Computed values

V_Hg[0] (site 2 of 7) in ordered Hg0.875Zn0.125Se0.375Te0.625 in Cm (48-atom cell, from the pure elements) was studied in DFT (r2SCAN), where its E_form equals 1.91 eV. Within PET-OMAD-S (machine-learned potential), Na_i[0] in NaRuBi2O6 in R3 (30-atom cell, from the pure elements) is found to have an E_form of -0.19 eV.